First-principles data

* NpNi<sub>2</sub>Si<sub>2</sub> (I4/mmm), ε<sub>biax</sub> = +1.5% in the (110) plane: DFT (PBEsol) lattice parameter along the a axis 3.869 Å, mean nearest-neighbour distance 2.427 Å, longest center-to-vertex distance in the Si coordination polyhedron 2.410 Å, strain perpendicular to the (110) plane -1.450 %; vs experiment: unstrained NpNi2Si2 (ThCr2Si2 type, I4/mmm): a = 3.935, c = 9.466 Å
* Pd<sub>6</sub>NiSn (P4/mmm): DFT (r2SCAN) average volume per atom 15 Å^3/atom
* Rb<sub>2</sub>PdHg<sub>2</sub>Cl<sub>8</sub> (C2/m): hybrid DFT (HSE06) electron band mass 1.72 m₀
* Y<sub>6</sub>Rh<sub>2</sub>Al<sub>5</sub>ZnGe<sub>4</sub> (Amm2): DFT (PBEsol) ΔH<sub>f</sub> -0.9 eV atom⁻¹
* Mg<sub>2</sub>Mn<sub>2</sub>S<sub>3</sub>Se (Cm), +3% axial strain in the [001] direction: MS2 net spin moment 0.0 μB per atom
* NbTa<sub>2</sub>Fe<sub>3</sub> (P4/mmm): TPSS near-Fermi-level density of states (DOS, window half-width ≈ 0.2 eV) 0.795 states/eV per atom, spin polarization near the Fermi level 64.33 %, largest atomic spin magnetic moment 1.269 Bohr magnetons
* TiTaFeCo (F-43m), -3% biaxial (001) strain at constant perpendicular cell length: DFT (PBEsol) mean nearest-neighbour distance 2.532 Å, minimum distance from Ti to its nearest neighbors 2.532 Å, longest center-to-vertex distance in the Ti coordination polyhedron 2.532 Å
* SrMg<sub>2</sub>InGe (I4mm), under an applied pressure of 1.5 GPa: DFT (PBEsol) average volume per atom 24 Å^3/atom
* CuNb<sub>2</sub>O<sub>6</sub> (C2/m): DFT (PBEsol) (remark: not the ground state) net spin moment 0.1 μB per atom
* trigonal LiNaSe2Zn (P3m1, no. 156): SevenNet-0+D3(BJ) (machine-learned potential) ΔH<sub>f</sub> -1.0 eV atom⁻¹
* Mg<sub>2</sub>Y<sub>3</sub>In (Cmmm): DFT (PBEsol) average volume per atom 26 Å^3/atom
* Mg<sub>3</sub>La<sub>3</sub>Pt<sub>2</sub>Pd (P-62m): DFT (PBEsol) ΔH<sub>f</sub> -0.8 eV atom⁻¹
* MnAuPd (I4mm): DFT (PBEsol) (remark: not the ground state) near-Fermi-level density of states (DOS, window half-width ≈ 0.2 eV) 0.520 states/eV per atom, average band velocity magnitude at E<sub>F</sub> 4.926 10⁵ m/s, spin polarization near the Fermi level -37.81 %, C<sub>11</sub> 149.8 GPa, C<sub>12</sub> 168.5 GPa, C<sub>13</sub> 144.9 GPa
* C<sub>10</sub>H<sub>10</sub>I<sub>2</sub>CdN<sub>6</sub>O<sub>2</sub> (P-1): HSE06+D3(BJ) theoretical smallest direct gap 2.778 eV, harmonic average of the effective mass of holes over crystal directions 0.814 m₀
* YAlCO (R-3m): DFT (r2SCAN) harmonic average of the effective mass of holes over crystal directions 0.408 m₀
* anatase TiO<sub>2</sub>: rSCAN theoretical band gap E<sub>g</sub> 2.6 eV; vs experiment: band gap = 3.2 eV (anatase, bulk value)